DFT results

Mg2SnBr6, sheet, -3% biaxial strain in its plane; DFT (PBE); theoretical smallest direct gap: 3.187 eV
AlLaNb2O8 [C2, #5]; DFT (PBE); density: 5.566 g/cm³; mean distance to the nearest neighbour: 1.922 Å; lattice constant a: 6.881 Å; lattice constant b: 10.53 Å; lattice constant c: 5.058 Å; β of the conventional cell: 128.6 °
Cs2LiGaH4F2 [C2/m], -2% uniaxial strain along [001]; HSE06@PBE; theoretical smallest direct gap: 3.622 eV
PtB (platinum monoboride) [Pnma, #62], with the lattice vectors of CoB; TPSS; density of states within about 0.2 eV of the Fermi level: 0.214 states/eV per atom
MgAlCH [P4/mmm], +1.5% uniaxial strain along [110]; SevenNet-0 (machine-learned potential) (remark: without LO-TO splitting); highest zone-center phonon frequency: 1147 cm⁻¹
O4RuTi [Cmmm, #65], ε_biax = -3% in the (100) plane; DFT (PBE); net magnetic moment: 0.19 μB per atom
CaMnO4Sn [Imma, #74], uniaxial ε_[100] = +3%, ε⊥ = 0; DFT (PBE) (remark: doubtful); density of states within about 0.4 eV of the Fermi level: 0.093 states/eV per atom; spin polarisation near the Fermi level: 61.71 %
O5TiW [Pmn21, #31], ε_biax = -0.5% in the (001) plane; MACE-MPA-0 (machine-learned potential); volume: 13.6 Å³ per atom
AsGa4P3 [Amm2, #38]; DFT (PBE); longest distance from As to its first shell of neighbours: 2.455 Å
CsF12Rb3V2 [P-4m2, #115]; r2SCAN meta-GGA; largest spin moment on one atom: 0.960 μB
Ag3P7Sn [P21/m, #11], +3% biaxial strain parallel to (001), zero out-of-plane strain; r2SCAN meta-GGA (remark: doubtful); energy relative to the unstrained cell: 17.83 meV/atom
Cr8LiO13 [R-3, #148]; r2SCAN meta-GGA; net magnetic moment: 1.04 μB per atom
GaN2Sc [P-3m1, #164]; optB86b-vdW (remark: doubtful: it includes the strain energy of another functional's geometry); formation energy: -1.15 eV per atom
Cd3MgTe4 [Cm, #8]; r2SCAN+rVV10; theoretical smallest direct gap: 1.645 eV
monoclinic hafnia; optB88-vdW; hole mass (harmonic mean over directions): 2.214 m_e
CdMgO6Sn2 [R3, #146], ε_biax = -2.4% in the (11-20) plane; r2SCAN+D3(BJ) (remark: doubtful: it includes the strain energy of another functional's geometry); energy relative to the unstrained cell: -3.729 meV/atom